Simulation summary

compound & space group & case & theory & result \\
\hline
ZnN2O6 & Pa-3, cubic & (110)-plane biaxial strain: -4.5% & SevenNet-0 (machine-learned potential) & strain-induced change in total energy 9.704 meV per atom; mean in-plane stress σ∥ (positive = tensile) -2.758 GPa \\
ordered Sc0.5In0.5N & P4/mmm, tetragonal & +1% strain along [110], no Poisson relaxation & LAK & strain-induced change in total energy 0.811 meV per atom; uniaxial normal stress (compression negative) 2.960 GPa \\
SrBaOTe & P4/mmm, tetragonal & - & PBE & Voigt–Reuss–Hill shear modulus 24.71 GPa; modulus of elasticity (Hill average) 61.06 GPa; c11 81.09 GPa; c12 31.14 GPa; c13 13.52 GPa \\
Hg3S2Te & P3m1 & on the lattice of Cd3S2Te & Stillinger-Weber (force field) & c44 17.69 GPa; Hill-averaged Poisson ratio 0.357; longitudinal wave velocity of the polycrystalline aggregate 3.154 km s⁻¹; aggregate shear-wave velocity VS 1.487 km s⁻¹; θD from the mean sound velocity 164.8 K \\
CoFe2Pd & P-6m2, hexagonal & same cell size and shape as MnFe2Co & PBE & mean Fermi speed 2.168 10⁵ m/s; maximum local spin moment 2.034 Bohr magnetons; isotropically averaged Drude plasma energy 5.333 eV; ωp (basal plane) 5.805 eV; free-carrier plasma energy in the c direction 4.232 eV; bulk resistivity × MFP, directional mean 5.535 10⁻¹⁶ Ω m² \\
ordered SnTe0.5S0.5 & P4/mmm, tetragonal & - & LDA & mean atomic volume 27.1 Å³ per atom \\
GaP & - & 2D sheet & RPBE & E_vac − E_CBM 3.94 eV \\
CoAgAl2 & P4/mmm & -2% biaxial strain in the (001) plane & PBE & near-Fermi-level density of states (DOS, window half-width ≈ 0.2 eV) 0.367 states/eV per atom; spin polarization near the Fermi level 19.83 %; maximum local spin moment 0.449 Bohr magnetons \\